First-principles data

- K2H2Te (C2/c): r2SCAN+SOC theoretical Eg^dir 3.615 eV
- wurtzite cadmium(II) sulfide (P6_3mc, hexagonal), biaxially strained by +1.5% in the (0001) plane: HSE theoretical Eg^dir 2.158 eV; vs lab value: unstrained CdS (wurtzite, P63mc): band gap = 2.45 eV (direct)
- BiGaO2S (P4mm): DFT-LDA elastic constant C13 69.05 GPa, elastic constant C33 142.1 GPa, elastic constant C44 32.14 GPa, Hill-averaged Poisson ratio 0.321, longitudinal wave velocity of the polycrystalline aggregate 4.920 km s⁻¹, aggregate shear-wave velocity VS 2.527 km s⁻¹
- Al3 As6 B1 Ga1 In1 (Cm, monoclinic): evGW0@r2SCAN theoretical bandgap energy 1.1 eV
- Au4 Si1 (I-42m, tetragonal): GGA-PBEsol theoretical bandgap energy 0.0 eV
- Co1 Ni3 Sc6 Zn2 (I4mm, tetragonal): TM theoretical bandgap energy 0.0 eV
- Ca1 Ga2 Ge1 Pd1 (I4mm, tetragonal): optB88-vdW cell volume per atom 20 Å³ per atom
- NdNi4Ag (F-43m): GGA-PBEsol bulk elastic modulus 149 GPa
- Ge2 O8 Ta1 Y1 (I-4m2, tetragonal): GGA-PBEsol lowest zone-centre optic mode frequency (negative when imaginary) 81.24 cm^-1, ε∞ (isotropic average) 4.521, Tr(κL)/3 at 300 K 9.129 W/m·K, κL perpendicular to c at 300 K 8.555 W/m·K, lattice thermal conductivity in the c direction at 300 K 10.28 W/m·K, average lattice thermal conductivity of the isotopically pure crystal at 300 K 9.167 W/m·K
- ordered AgIn0.5Ga0.5Se0.5Te1.5 (P1, triclinic): HSE theoretical Eg^dir 1.094 eV
- Ag2 O2 Sr1 (P-3m1, trigonal): SevenNet-0 (machine-learned potential) lowest zone-centre optic mode frequency (negative when imaginary) 66.51 cm^-1
- Co5 Cu1 (P-62m, hexagonal): EAM (force field) cell volume per atom 11 Å³ per atom
- Cs1 I6 Lu1 Rb2 (R3, rhombohedral): GGA-PBEsol lowest zone-centre optic mode frequency (negative when imaginary) 24.53 cm^-1, ε∞ (isotropic average) 3.117, n∞ (orientational average) 1.766, birefringence n∥ − n⊥ relative to the optic axis -0.002
- Ag2 Sr1 Te2 (I4/mmm, tetragonal): DFT-LDA electron effective mass 0.19 mₑ
- C2 Cl1 F1 La2 N4 (Pm, monoclinic): HISS+SOC cell volume per atom 15 Å³ per atom
- Mo2 Ru1 (Cmme, orthorhombic): HSE theoretical bandgap energy 0.0 eV
- Mg1 Pb3 Se2 Te2 (R3m, rhombohedral): GGA-PBEsol lowest zone-centre optic mode frequency (negative when imaginary) 39.37 cm^-1, Tr(κL)/3 at 300 K 0.847 W/m·K, lattice thermal conductivity in the c direction at 300 K 0.936 W/m·K, average lattice thermal conductivity of the isotopically pure crystal at 300 K 0.848 W/m·K
- Mg1 Pb1 S1 Se1 (P1, triclinic): r2SCAN+rVV10 ΔHf -1.1 eV per atom
- ordered PbGe0.5Sn0.5 (R-3m, rhombohedral): GGA-PBEsol cell volume per atom 35 Å³ per atom
- ordered In0.25Al0.75P0.5Sb0.5 (Cm, monoclinic), biaxially strained by -2% in the (001) plane: RS-DDH theoretical bandgap energy 1.3 eV
- Be2Cd3STe4 (Imm2): GGA-PBEsol (remark: doubtful) ε∞ (isotropic average) 8.285, n∞ (orientational average) 2.878
- C4 Hf2 Ta1 V1 (Cmmm, orthorhombic): WC density of electronic states g(E) within roughly 0.2 eV on either side of the Fermi level 0.410 states/eV per atom
- Ag5Cu (P-3m1): PET-MAD-S 1.6 (machine-learned potential) ΔHf 0.1 eV per atom
- In3AlAs3Sb (Pmm2), at 0.5 GPa: r²SCAN lowest zone-centre optic mode frequency (negative when imaginary) 41.38 cm^-1
- lithium indium disulfide (LiInS2) (R-3m, rhombohedral): MACE-MPA-0+D3(BJ) (machine-learned potential) bulk elastic modulus 66 GPa
- ordered Al0.25Ga0.75OF (P3m1, trigonal): DFT-LDA ΔHf -2.7 eV per atom
- K2VMnF6 (Fm-3m): GGA-PBEsol ΔHf -2.5 eV per atom
- ordered LaCoGe0.5Si0.5 (P4mm, tetragonal): GGA-PBEsol lowest zone-centre optic mode frequency (negative when imaginary) 95.55 cm^-1
- dehydroxylated pyrophyllite (Al2Si4O11) (P-1), +2.25% biaxial strain in the (001) plane, other dimensions held: HSE06+D3(BJ) theoretical bandgap energy 6.0 eV
- NiAs-type MgSe (P63/mmc): HSE cell volume per atom 20 Å³ per atom
- Cu4 Fe1 S4 (I-42m, tetragonal), 3 GPa: PET-OMat-S (machine-learned potential) cell volume per atom 16 Å³ per atom
- Li1 O6 Sc2 Ta1 (R3, rhombohedral), biaxially strained by +2.25% in the (0001) plane: optPBE-vdW E_strain 10.52 meV atom⁻¹, average of the two in-plane principal stresses (tension taken as positive) 6.459 GPa